r2SCAN+rVV10 gives an unsupported (110) nanosheet comprising 8 cationic layers of t-HfO2 (P42/nmc) (indexed on a 3.6 × 3.6 × 5.2 Å cell, bare) (remark: this method missed its lab check; it may have no barrier to the lower form; only metastable) a change from the bulk in the spacing between cation layers 1 and 2 (counted from the surface, mean of both faces) of 3.4 %, a change from the bulk in the spacing between cation layers 2 and 3 (counted from the surface, mean of both faces) of 1.9 %, a change from the bulk in the spacing between cation layers 3 and 4 (counted from the surface, mean of both faces) of 0.7 % and a change from the bulk in the spacing between cation layers 4 and 5 (counted from the surface, mean of both faces) of 0.3 %.
r2SCAN+rVV10 predicts that a slab model of the monoclinic Hf0.5Zr0.5O2 (111) surface (P21/c, free-standing, 2 cation layers) (Hf and Zr in alternate planes, with 4 H2O taken up on each face per 49 Å² cell) (remark: not checked against measurements; sensitive to the arrangement of H) has a change from the bulk in the spacing between cation layers 1 and 2 (counted from the face with the higher vacuum level) of 0.4 %.
r2SCAN+rVV10 predicts that an unsupported (112) nanosheet comprising 8 cationic layers of t-ZrO2 (P42/nmc) (indexed on a 3.6 × 3.6 × 5.2 Å cell, with 2 H2O taken up on each face per 37 Å² cell) (remark: not checked against measurements; it may have no barrier to the lower form; only metastable) has a change from the bulk in the spacing between cation layers 1 and 2 (counted from the surface, mean of both faces) of -5.3 %, a change from the bulk in the spacing between cation layers 2 and 3 (counted from the surface, mean of both faces) of 3.3 %, a change from the bulk in the spacing between cation layers 3 and 4 (counted from the surface, mean of both faces) of -0.3 % and a change from the bulk in the spacing between cation layers 4 and 5 (counted from the surface, mean of both faces) of 0.5 %.
r2SCAN+rVV10 predicts that the 6-cation-layer rutile (P42/mnm) TiO2(100) slab in vacuum (2×2 cell, with 1 H2O taken up on each face per 54 Å² cell) (remark: not checked against measurements) has a change from the bulk in the spacing between cation layers 1 and 2 (counted from the surface, mean of both faces) of -1.9 %, a change from the bulk in the spacing between cation layers 2 and 3 (counted from the surface, mean of both faces) of 1.9 % and a change from the bulk in the spacing between cation layers 3 and 4 (counted from the surface, mean of both faces) of -0.9 %.